First-principles data

crystal & space group & system & method & remark & result \\
\hline
BaPdAs & P6̄m2, no. 187 & (112̄0) surface plane, thickness t = 6.5 Å & PBEsol+SOC & - & density of states within about 0.2 eV of the Fermi level 1.067 states/eV per atom \\
D0a NbNi₃ & - & (0 0 1) surface plane, thickness t = 4.5 Å & mTASK & doubtful: the run may have ended in a false, metastable or unconverged electronic or spin state & density of states within about 0.2 eV of the Fermi level 0.794 states/eV per atom \\
MgRhSi2 & Cmcm & - & PBEsol & - & density of states within about 0.2 eV of the Fermi level 0.294 states/eV per atom; shear modulus (Hill average) 57.56 GPa; Young's modulus (Hill average) 150.6 GPa; Poisson's ratio (Hill average) 0.308; longitudinal speed of sound in a polycrystal 6.391 km/s; transverse speed of sound in a polycrystal 3.365 km/s \\
YbRu₂Si₂ & I4/mmm, no. 139 & (1 0 0) surface plane, thickness t = 4.1 Å & BEEF-vdW & doubtful & density of states within about 0.2 eV of the Fermi level 0.651 states/eV per atom \\
ThCuAsO & P4/nmm, no. 129 & (1 0 0) surface plane, thickness t = 5.9 Å & SG4 & - & density of states within about 0.2 eV of the Fermi level 0.326 states/eV per atom \\
Nb₃TiC₂Ge₂ & P3m1, no. 156 & (112̄0) surface plane, thickness t = 4.7 Å & r2SCAN & - & density of states within about 0.2 eV of the Fermi level 0.401 states/eV per atom \\
Zr3TiAs4 & P3m1 & (11-20) surface, 9.3 Å film & r2SCAN & - & density of states within about 0.2 eV of the Fermi level 0.571 states/eV per atom \\
GaSnTe & R3̄m, no. 166 & - & vdW-DF-cx & - & density of states within about 0.2 eV of the Fermi level 0.118 states/eV per atom \\
Nb3WMo6 & P21/m & (010) surface, 4.5 Å film & HSE06 & - & density of states within about 0.2 eV of the Fermi level 0.916 states/eV per atom \\
PdAu₂Zn₆ & C2/m, no. 12 & (1 0 0) surface plane, thickness t = 12.5 Å & r2SCAN & - & density of states within about 0.2 eV of the Fermi level 0.315 states/eV per atom \\
ordered InP₀.₈As₀.₂ & R3̄m, no. 166 & (112̄0) surface plane, thickness t = 5.8 Å & HISS & - & density of states within about 0.2 eV of the Fermi level 0.425 states/eV per atom \\
ordered Zr₀.₅Ti₀.₅SeTe & P2/m, no. 10 & 2D sheet, 3 layers thick & rVV10 & - & density of states within about 0.2 eV of the Fermi level 0.304 states/eV per atom \\